compound  space group  system  method  energy relative to the unstrained cell [meV/atom]  mean in-plane stress, positive in tension [GPa]
monoclinic Ta7NbC8  C2/m  (001) biaxial strain, ε = -1%  PET-OMat-S (machine-learned potential)  3.923  -5.643
rhombohedral Ga6AlP3As4  R3m  biaxially strained by +2% in the (0001) plane, cell otherwise fixed  GFN1-xTB (tight binding)  8.323  2.755